First-principles data

Compound & Symmetry & System & Method & Result \\
\hline
orthorhombic CaReO4Cl·2H2O (110) surface & Cmcm & top layer Ca, then O, from the bulk band edges & r²SCAN & EA 3.12 eV \\
SrZnO2 & Pnma & (102) surface, ending in O over ZnO, Zn and O & r²SCAN & specific surface energy 1.20 J/m^2 \\
monoclinic Bi3AsS6 & P21/m & - & r2SCAN+rVV10 & exfoliation energy (E_exf) 43.3 meV Å⁻²; E_exf per atom 99 meV per atom; exfoliation energy of the unrelaxed monolayer 68.3 meV Å⁻² \\
triclinic C32H28F6N8O4Zn & P-1 & F-site vacancy, crystallographic site 2i, (x, y, z) = (0.5, 1.0, 0.66) & r2SCAN+rVV10 with HSE06 band edges & number of unpaired electrons in the +1 charge state 0.00; number of unpaired electrons in the 0 charge state 1; number of unpaired electrons in the -1 charge state 0.00 \\